Calculated properties

## MgGa2 (No. 227), v_{Mg}^{×}, 48 atoms per supercell
r2SCAN+SOC results
remark: doubtful
density of states within about 0.4 eV of the Fermi energy: 0.411 states/eV per atom

## NbRh2Pd (P4/mmm), Zn substituting for Pd, 1 in 8
HSE06 results
density of states within about 0.4 eV of the Fermi energy: 0.443 states/eV per atom

## Sc2Ni6Si, (100) film, ca. 8 Å thick, in the ordered crystal's own setting, outermost Ni sites occupied by Co
HSE06 results
remark: doubtful
work function φ: 3.84 eV

## wolframite-type InNbO4, (010) facet, 17.4-Å-thick slab
r2SCAN+SOC results
calculated energy gap: 3.75 eV

## ZrNb2N (No. 129), (101) facet, 9.4-Å-thick slab
r²SCAN results
density of states within about 0.2 eV of the Fermi energy: 0.817 states/eV per atom

## Sc2HfZn6 (No. 191), (10-10) facet, 19.3-Å-thick slab
r2SCAN+SOC results
calculated energy gap: 0.00 eV

## triclinic CuWO4 (P-1), Se substituting for W, 1 in 4
HSE06 results
remark: not the ground state
energy of substitution: 7.37 eV

## Pt8PdCu2 (C2/m)
PBEsol results
formation enthalpy: -0.07 eV/atom

## Nb2CoAl3 (No. 194), (10-10) facet, 4.4-Å-thick slab
HSE06 results
density of states within about 0.2 eV of the Fermi energy: 0.450 states/eV per atom
spin polarization near EF: 11.62 %
largest on-site spin moment: 1.350 μB

## Ag4Tl4S6TeSe (P1)
PET-MAD-S 1.6 (machine-learned potential) results
Voigt–Reuss–Hill shear modulus: 12.26 GPa
Young's modulus E in the Hill approximation: 33.89 GPa
highest phonon frequency at q = 0 for the cell used in the calculation: 282.3 cm⁻¹
formation energy referenced to the C2 phases of Ag2Tl2S3Se and Ag2Tl2S3Te: 1.266 meV/atom
Poisson's ratio (Voigt–Reuss–Hill average): 0.382
longitudinal acoustic velocity (polycrystalline average): 3.186 km s⁻¹

## CdSnSb2, (110) film, about 14 Å thick, with As for the outermost Sb
r²SCAN results
calculated direct gap Eg,dir: 0.711 eV

## RbFeS2 (No. 12)
PBEsol results
calculated largest energy gap near the Fermi level: 0.483 eV
calculated gap between the highest occupied and lowest unoccupied levels: 0.483 eV